r2SCAN meta-GGA run on lanthanum gallium aluminum oxide (La₂GaAlO₆) (#12) finished: electron polaron coupling constant α = 2.27, polaronic binding energy of a conduction electron = 161 meV, polaron mass for electrons = 1.1 m₀, effective longitudinal optical phonon frequency = 69 meV